Calculated properties

β-PtI2 (P21/c)
functional: RPBE
remark: doubtful: it includes the strain energy of another functional's geometry
formation energy: -0.12 eV per atom
experiment: PtI2 (phase not stated): formation enthalpy = -17 kJ/mol (298.15 K)

CoMnO6Sn2 (R3, No. 146)
functional: PBE
remark: not the ground state
formation energy: -1.34 eV per atom

MoTe4W (Pmn2_1, No. 31), isolated sheet, layer count 1
functional: LDA
remark: doubtful: it includes the strain energy of another functional's geometry
formation energy: -0.15 eV per atom

Br4Ti (C2/c, No. 15)
functional: r²SCAN
remark: doubtful: it includes the strain energy of another functional's geometry
formation energy: -1.49 eV per atom
experiment: Br4Ti (Pa-3): formation enthalpy = -616.7 kJ/mol (298 K)

CGe3 (P3m1, No. 156)
functional: PBE
formation energy: 0.57 eV per atom

HfZrSn2S8 (Pm)
functional: SevenNet-0+D3(BJ) (machine-learned potential)
formation energy: -1.10 eV per atom

CaCdMg3O5 (Imm2, No. 44)
functional: MACE-MPA-0 (machine-learned potential)
formation energy: -2.45 eV per atom

NiSi (Pmmn, No. 59)
functional: LDA
formation energy: -0.48 eV per atom
experiment: NiSi (Pnma): formation enthalpy = -20.5 kcal/mol (298 K, listed as formation energy)

β-quartz GeO2
functional: MACE-MPA-0+D3(BJ) (machine-learned potential)
formation energy: -1.75 eV per atom
experiment: GeO2 (hexagonal, P3121): formation enthalpy = -551 kJ/mol (298 K)

GePd12Si3Zr2 (P-6, No. 174)
functional: r²SCAN
formation energy: -0.63 eV per atom

Ga3SeTe2 (C2/m, No. 12), isolated sheet, layer count 1
functional: LDA
formation energy: -0.36 eV per atom

GeMg4N8Si2Sn (P1, No. 1)
functional: PBEsol
formation energy: -0.89 eV per atom

Al2Hf3NiTi3 (Amm2, No. 38)
functional: PBE
remark: doubtful: it includes the strain energy of another functional's geometry
formation energy: -0.28 eV per atom

Al3InSb4 (P-43m, No. 215)
functional: MACE-MPA-0 (machine-learned potential)
formation energy: -0.15 eV per atom

Janus PtSSe, isolated sheet, layer count 1
functional: r²SCAN
remark: doubtful: it includes the strain energy of another functional's geometry
formation energy: -0.43 eV per atom

WGeSi (Cm)
functional: LDA
remark: doubtful: it includes the strain energy of another functional's geometry
formation energy: -0.20 eV per atom

TiNiSi2 (Pmmn)
functional: PBEsol
formation energy: -0.58 eV per atom

Hf2S2Se4Zr (Cm, No. 8), isolated sheet, layer count 1
functional: rev-vdW-DF2
remark: doubtful: it includes the strain energy of another functional's geometry
formation energy: -1.43 eV per atom

As2O6Pb (P-31m, No. 162)
functional: r²SCAN
remark: doubtful: it includes the strain energy of another functional's geometry
formation energy: -1.36 eV per atom

GeO4Si (P2_1, No. 4)
functional: SevenNet-l3i5 (machine-learned potential)
formation energy: -2.20 eV per atom

2H-CdI2, isolated sheet, layer count 1
functional: PBE+D3(BJ)
formation energy: -0.81 eV per atom

LuYIr6B3C (P-6m2)
functional: PBE
formation energy: -0.47 eV per atom

NaLiCu2TiSe4 (P-42m)
functional: MACE-MPA-0 (machine-learned potential)
formation energy: -0.88 eV per atom

Al3AsInN2P (Pm, No. 6)
functional: LDA
remark: doubtful: it includes the strain energy of another functional's geometry
formation energy: -0.67 eV per atom